Simulation summary

- InTe, two-dimensional crystal, two layers, turned 180°, Te over In: HSE03 electron affinity 3.9 eV
- TiSe2, two-dimensional crystal: HSE electron affinity 5.3 eV